DFT-r2SCAN gives Ga2AlAs3 in P3m1 (+2.4% biaxial strain in the (0001) plane, other dimensions held) a strain-induced change in total energy of 14.53 meV per atom and a mean in-plane normal stress in the tension-positive convention of 3.990 GPa. GFN1-xTB (tight binding) gives RuCo2NiSi8 in C2/m (+1% biaxial strain in the (010) plane, other dimensions held) a strain-induced change in total energy of 2.682 meV per atom and a mean in-plane normal stress in the tension-positive convention of 2.776 GPa.